Compound, Space group, Theory, Result, lab value
yttrium thorium nitride Y4ThN5, "I4/mmm, No. 139", r2SCAN, calculated bandgap 0.00 eV, -
rubidium indium telluride RbInTe2, "I4/mcm, No. 140", strained cells' stresses (r2SCAN), AMSET input longitudinal modulus 32 GPa, -
rock salt MnTe, -, r2SCAN+rVV10, maximum on-site magnetic moment 4.39 μ_B; μ_0M 0.00 T; energy of the lowest non-ferromagnetic order relative to the ferromagnetic state -84 meV per magnetic atom, "MnTe (NiAs type, P63/mmc): ordered moment = 5 μB (for Mn)"
Ag2HgSnTe2S2, "C2, No. 5", r2SCAN+rVV10, maximum zone-center phonon frequency without the nonanalytic correction 308 cm⁻¹, -